Task: estimate the r²SCAN result for Al3BN2P2 (space group P3m1).
Answer: calculated VBM–CBM gap 0.0 eV

Q: What does vdW-DF give for IrTi7 (space group Fm-3m)?
A: The DOS near E_F (about ±0.2 eV) is 1.828 states/eV per atom.

Q: What does HSE give for Ga3AsSeS2 (space group Cm)?
A: The calculated VBM–CBM gap is 0.6 eV.

Q: What does r²SCAN give for HfCoGe (space group Pnma)?
A: The theoretical density is 11.54 g/cm^3, the mean nearest-neighbour distance is 2.488 Å, the lattice parameter a is 6.445 Å, the b lattice parameter is 3.887 Å, the c lattice constant is 7.126 Å and the mean distance between the hafnium site and the 13 closest atoms is 2.911 Å.

Task: estimate the GGA-PBEsol result for BaSr3O3 (space group Ima2).
Answer: heat of formation -2.2 eV per atom

Task: estimate the PBEsol+DMFT result for ZrMnRh2 (space group P4/mmm).
Answer: max. long-lived d moment (PM state) 3.909 μB and largest equal-time local magnetic moment of any d shell 4.015 μB

Task: estimate the LAK result for NbW3SSe7 (space group P3m1) (under 3 GPa pressure).
Answer: DOS near E_F (about ±0.4 eV) 0.208 states/eV per atom

Task: estimate the PBEsol+D3(BJ) result for BaSrSbBr (space group R3m) (at the lattice parameters of BaSrSbI).
Answer: calculated direct gap E_g,dir 1.105 eV

Task: estimate the r²SCAN result for ordered Hf0.5Ti2.5Si2 (space group P4/m).
Answer: calculated VBM–CBM gap 0.0 eV

Task: estimate the SCAN result for C8H6S2 (space group P21/c) (+1.5% [001] uniaxial strain, lateral dimensions fixed).
Answer: calculated direct gap E_g,dir 2.924 eV

Task: estimate the r²SCAN result for YCuSi (space group P4/nmm).
Answer: calculated VBM–CBM gap 0.0 eV

Task: estimate the vdW-DF3-opt1 result for AsSb (space group P63mc) (remark: doubtful: it includes the strain energy of another functional's geometry).
Answer: relative energy E_rel (reference: C2/m structure) 187.5 meV/atom